Simulation summary

Crystal, System, Method, Remark, "Surface excess stress per side of the slab, parallel to the 5.27 Å cell axis (negative if compressive) [N/m]", Excess stress per surface transverse to the 5.27 Å cell edge (positive values tensile) [N/m], Unsigned excess shear stress τ per film face along the cell's 5.27 Å side [N/m]
a free-standing (011) film of 8 cation layers cut from polar orthorhombic (Pca21) ZrO2, "polar axis c, with 4 H2O taken up on each face per 38 Å² cell", r²SCAN+rVV10, not checked against measurements; includes the effect of the field from its faces' net charge, -1.16, -1.92, 0.11